{"compound": "Cs3CuO2", "space_group": "P42/mnm", "method": "r²SCAN", "mass density [g cm⁻³]": 4.94, "cohesive energy [eV per atom]": 3.07}
{"compound": "Ti₂ZnC MAX phase", "method": "r²SCAN", "mass density [g cm⁻³]": 5.25, "cohesive energy [eV per atom]": 5.23, "density of states at the Fermi energy [per eV per atom]": 0.51}
{"compound": "ScPdAs", "space_group": "F4̄3m", "method": "r²SCAN", "mass density [g cm⁻³]": 6.64, "cohesive energy [eV per atom]": 4.81}
{"compound": "CsYMnSe₃", "space_group": "Cmcm", "method": "r²SCAN+rVV10", "mass density [g cm⁻³]": 4.71, "energy relative to the most stable decomposition products [meV atom⁻¹]": -8, "cohesive energy [eV per atom]": 4.48}
{"compound": "AgRuF7", "space_group": "P63mc", "method": "r²SCAN+rVV10", "mass density [g cm⁻³]": 3.84, "energy relative to the most stable decomposition products [meV atom⁻¹]": 48, "cohesive energy [eV per atom]": 3.51}
{"compound": "Ni2MnCl6", "space_group": "P-31m", "method": "r²SCAN+U", "mass density [g cm⁻³]": 3.19, "energy relative to the most stable decomposition products [meV atom⁻¹]": 8}
{"compound": "BeMnCl₄", "space_group": "Cmcm", "method": "r²SCAN+U+rVV10", "mass density [g cm⁻³]": 2.72, "energy relative to the most stable decomposition products [meV atom⁻¹]": 44}
{"compound": "Ce₆YTh", "space_group": "I4mm", "system": "spin polarization neglected", "method": "r²SCAN", "mass density [g cm⁻³]": 8.63, "cohesive energy [eV per atom]": 4.15, "density of states at the Fermi energy [per eV per atom]": 2.128}
{"compound": "Sm₃Hg₅", "space_group": "Cmcm", "method": "GGA-PBEsol", "mass density [g cm⁻³]": 12.26, "density of states at the Fermi energy [per eV per atom]": 0.65}
{"compound": "TiMoC2", "space_group": "R-3m", "method": "GGA-PBE", "mass density [g cm⁻³]": 6.82, "energy relative to the most stable decomposition products [meV atom⁻¹]": 41, "cohesive energy [eV per atom]": 7.27, "density of states at the Fermi energy [per eV per atom]": 0.33}
{"compound": "Ir₆Al₇Si₅", "space_group": "Cm", "system": "spin polarization neglected", "method": "r²SCAN", "mass density [g cm⁻³]": 9.31, "cohesive energy [eV per atom]": 5.79, "density of states at the Fermi energy [per eV per atom]": 0.255}
{"compound": "Li₂CoSiO₄", "space_group": "P2₁", "method": "r²SCAN+U", "mass density [g cm⁻³]": 3.32, "energy relative to the most stable decomposition products [meV atom⁻¹]": 15}